{"compound": "FeCrF6", "space_group": "P2_1/c, #14", "method": "r²SCAN+U", "formation energy [eV per atom]": -2.8}
{"compound": "W2NiP3", "space_group": "C2/m, #12", "method": "DFT (r2SCAN)", "formation energy [eV per atom]": -0.4}